| Formula | Case | Functional | Remark | log10 of the rate constant (s⁻¹) for reaction from the adsorbed state at 300 °C | log10 of the rate constant (s⁻¹) for reaction from the adsorbed state at 400 °C |
|---|---|---|---|---|---|
| α-cristobalite SiO2(101) surface with 4.9 single silanol groups/nm² | reaction O-SiH(NMe2)(OH)* + H2O → O-SiH(OH)2* + HNMe2 (co-reactant's ligand exchange; following O-H* + SiH(NMe2)3 → O-SiH(NMe2)2* + HNMe2 and then O-SiH(NMe2)2* + H2O → O-SiH(NMe2)(OH)* + HNMe2; the grafted Si is bonded to one O of the surface), 1.63 nm² supercell | transition-state theory on HSE06-D3(BJ)//r2SCAN+rVV10 with a ωB97M-V cluster correction | r2SCAN+rVV10 missed its lab check on barriers; a higher saddle may lie on the way | 4.4 | 5.6 |